First-principles data

With DFT-HSE06, we obtain for the calcium–vacancy complex (Ca_{Zr}–V_{O}) in monoclinic zirconium(IV) oxide in P21/c (charge -1, spin 1/2, on the O site with 3 Zr at a mean 2.09 Å, about C1 symmetry, nucleus: Zr with 6 O at 2.04 to 2.26 Å, with the most spin) (remark: hardly checked against measurements for such a metal; much of the isotropic part may be the PAW potential's error; the isotropic part is numerically unsure by about 3 MHz; the orbital term is left out, and may be large; the isotropic part lacks core polarization) an isotropic hyperfine parameter a for zirconium-91 of -92.9 MHz.